DFT results

r2SCAN meta-GGA gives Ni7Th2 [R-3m, #166] a mean net atomic charge of Th from Bader analysis of 1.48 e and a mean net atomic charge of Ni from Bader analysis of -0.42 e.
r2SCAN meta-GGA predicts that NiZn8 [I4/mmm] has a ΔH_f of -0.05 eV per atom.
r2SCAN meta-GGA gives Nd3Zn11 [Immm, #71] an ε″ (interband, 3 eV) of 14 and an ε″ (interband, 5 eV) of 7.3.
r2SCAN meta-GGA gives CaO8Zn7 [P3m1, #156] a Zn 3d orbital occupancy per atom of 9.9, an occupied Zn 3d band center relative to the valence band maximum of -4.49 eV, an O 2p orbital occupancy per atom of 5.4 and an occupied O 2p band center relative to the valence band maximum of -2.67 eV.
r2SCAN meta-GGA predicts that BaPtZnIn [R3m] (remark: metallic, and in good metals electrons carry most of the heat) has an electronic part of the thermal conductivity at room temperature derived from the electrical resistivity via the W–F law of 30 W/mK, a K/μ of 3.07, a P-wave velocity V_P of 3.17 km/s, a transverse sound velocity of 1.51 km/s, an average acoustic velocity of 1.70 km/s, a θ_D of 170 K and a minimum phonon thermal conductivity of 0.39 W/mK.
r2SCAN meta-GGA predicts that Cu2LaScSn2 [P-3m1, #164] has a volume of 21.9 Å^3/atom.
r²SCAN + SOC predicts that C9H11NO3S [P2_1/m, #11] has a SOC-induced valence-band spin splitting of 0.00 meV, a valence-band linear Rashba/Dresselhaus spin-splitting coefficient of 0.00 eV Å, a conduction band spin-splitting energy of 0.00 meV and a spin-splitting coefficient α_CB of 0.00 eV Å.
r2SCAN meta-GGA gives BaF5ISn2 [Pmma, #51] a conduction-band mass along the layers of 0.40 m_e, an electron density-of-states effective mass of 0.55 m_e, an electron effective density of states (Nc) at room temperature of 1e+19 per cm³, a gap to the next-higher conduction band of 0.24 eV, a valence-band hole effective mass of 1.0 m_e and an in-plane hole mass of 0.68 m_e.
r²SCAN shifted to the HSE06 gap gives RuSi2 [Cmce, #64] a theoretical onset–gap separation (E_onset − E_gap) of 0.60 eV, a lowest photon energy with direct absorption coefficient α_dir ≥ 10 μm⁻¹ of 1.95 eV, a coefficient of direct absorption for 589 nm light of 16 per μm and a theoretical maximum power conversion efficiency of a 0.5 μm thick solar cell from direct absorption of 17.5 %.
r2SCAN meta-GGA predicts that Al11La [I4_1/amd, #141] has an ε″ (interband, 0.5 eV) of 247, an ε″ (interband, 0.75 eV) of 154, an ε″ (interband, 1 eV) of 103, an ε″ (interband, 1.25 eV) of 73, an ε″ (interband, 1.5 eV) of 53 and an ε″ (interband, 2 eV) of 24.
r2SCAN meta-GGA gives Ca5Rh2Sb [I4/mcm, #140] a maximum ρλ over the transport axes of 46.2 ×10⁻¹⁶ Ω m² and a current spin polarization of -8 %.
r2SCAN meta-GGA predicts that LiO6PtTe [P-31c, #163] has a magnitude of the Pt spin magnetic moment with spin-orbit coupling of 0.19 μB and a total spin mag. moment incl. SO coupling of 0.76 μB per formula unit.